Calculations on Mo(CO)₆* + O* -> Mo(CO)₅* + CO₂* on Mo (321) with rev-vdW-DF2 (remark: a lower path, on which other bonds change too, may exist) yield a Mo-C distance in the transition state (breaking bond) of 3.39 Å, a C-O distance in the transition state (forming bond) of 1.69 Å, a magnitude of the transition state's imaginary frequency (rigid slab) of 393 cm-1, a net Bader charge on the adsorbate in the transition state of -4.15 e and a zero-point correction to the forward barrier of 0.03 eV.
With rev-vdW-DF2, we obtain for the reaction MoH2Cp2* → MoH2(Cp)* + (Cp)* on Mo/N-terminated β-Mo2N(001) (remark: it probably has a faster way to split) a Mo-C distance in the transition state (breaking bond) of 3.11 Å, a magnitude of the transition state's imaginary frequency (rigid slab) of 37 cm-1, a net Bader charge on the adsorbate in the transition state of -1.02 e and a zero-point correction to the forward barrier of 0.00 eV.